DFT results

Calculations on ordered Ge1.5Si1.5N4 (space group C2) (-1.5% uniaxial strain parallel to [001]) with DFT (PBEsol) yield an average electron effective mass of 0.38 mₑ. Calculations on YScAlN3 (space group P3m1) with DFT (PBEsol) (remark: doubtful: the gap is so narrow that the bands may be inverted) yield an average electron effective mass of 0.27 mₑ. Calculations on InGaAlP3 (space group Cm) (-1.5% uniaxial strain along [010]) with DFT (PBE) yield an average electron effective mass of 0.12 mₑ. With DFT (PBE), we obtain for MgBeSe4 (space group P2_1/c) (remark: doubtful) an average electron effective mass of 0.61 mₑ. Calculations on Zn2As2O7 (space group C2/m) with DFT (PBE) yield an average electron effective mass of 0.27 mₑ. Calculations on Y2AlN3 (space group P-3m1) (under 8 GPa pressure) with DFT (PBE) yield an average electron effective mass of 0.26 mₑ. With DFT (PBE), we obtain for ordered AlAs0.5Sb0.5 (space group R3m) (-0.8% equibiaxial strain in (0001)) an average electron effective mass of 0.09 mₑ. With DFT-LDA, we obtain for In3GaSe3S (space group P3m1) (-1% equibiaxial strain in (0001)) an average electron effective mass of 0.08 mₑ. With DFT (PBEsol), we obtain for ordered Sn0.25Ge0.75O2 (space group R-3) an average electron effective mass of 0.16 mₑ. Calculations on Cu6TaVSe8 (space group P-4m2) (+1% equibiaxial strain in (001)) with DFT (PBEsol) yield an average electron effective mass of 1.34 mₑ. With r2SCAN meta-GGA, we obtain for GaAl2As3 (space group Cm) (Cm ordering, 39% unlike pairs) (remark: doubtful) an average electron effective mass of 0.33 mₑ. Calculations on Na2SbNbO6 (space group P4/mmm) with DFT (PBEsol) yield an average electron effective mass of 0.26 mₑ. Calculations on a nanosheet of SnS2 (biaxial strain ε_∥ = +2%) with DFT (PBEsol) yield an average electron effective mass of 0.38 mₑ. Calculations on Y2Si2O7 (space group P2_1/m) (+2% uniaxial strain parallel to [100]) with r2SCAN meta-GGA yield an average electron effective mass of 0.47 mₑ. With WC, we obtain for InGaAl4P6 (space group C222) (remark: doubtful) an average electron effective mass of 0.34 mₑ. Calculations on PbSi4C5 (space group P3m1) with GFN1-xTB (tight binding) yield an average electron effective mass of 0.98 mₑ. Calculations on KScF4 (space group I-4m2) with DFT (PBE) yield an average electron effective mass of 2.39 mₑ. With PBE+D3, we obtain for AgLaO2 (space group R-3m) an average electron effective mass of 0.36 mₑ. Calculations on Rb2CaH4 (space group I4/mmm) (-2% equibiaxial strain in (110)) with r2SCAN meta-GGA yield an average electron effective mass of 0.78 mₑ. Calculations on TiSi6C7 (space group R3m) (-0.75% equibiaxial strain in (0001)) with GFN1-xTB (tight binding) yield an average electron effective mass of 1.71 mₑ. Calculations on alumotantite (AlTaO4) (-0.5% equibiaxial strain in (001)) with DFT (PBEsol) (remark: doubtful) yield an average electron effective mass of 0.85 mₑ. With DFT (PBEsol), we obtain for cubic PbHfO3 an average electron effective mass of 0.26 mₑ. With DFT (PBEsol), we obtain for a nanosheet of Sb2Se3 (biaxial strain ε_∥ = +4%) an average electron effective mass of 0.12 mₑ. Calculations on AlB5N6 (space group Amm2) (under 3 GPa pressure) with DFT-LDA yield an average electron effective mass of 0.50 mₑ.